DFT-r2SCAN run on ZrTiN2 in P4/mmm, No. 123 finished: V/N = 11.0 Å^3/atom